Calculated properties

Crystal, Case, Method, Remark, Stable net charge for EF anywhere between Ev and Ec of bixbyite In2O3 [e]
near-interfacial In-site Ga in a heterostructure of amorphous Al2O3 on bixbyite-phase In2O3(001), "3.7 Å inside the bixbyite In2O3 layer, measured from interface 1", TASK, one site in one model; shallow levels aren't counted, 0.00